Simulation summary

Calculations on Ta-site Bi in amorphous Ni<sub>50</sub>Ta<sub>50</sub> (avg. over sites) with RPBE on r2SCAN geometries (remark: not checked against measurements; a learned potential made the glass; some hops end in hardly any well; only 2 sites gave a value; sites were chosen for an easy hop of the host's atom) yield a barrier to hop into a neighbouring Ta vacancy of 0.14 eV.